DFT results

Task: estimate the r2SCAN result for an H atom (neighbours Ga at 1.57 Å (which has 3 O); nearest O at 2.61 and 2.74 Å) at an O vacancy holding one H (charge 0; as H on metal; the missing O was bonded to 3 In and 1 Ga; nearest metals Ga at 2.1 Å, In at 2.5 Å, In at 2.7 Å, In at 3.2 Å and In at 3.2 Å) in amorphous ternary oxide containing indium and gallium in a mole ratio of 1 to 1 (remark: a learned potential made the glass; this form is never the stable one in HSE06).
Answer: s-channel spin population in the atom's projector augmented-wave sphere 0.007 electrons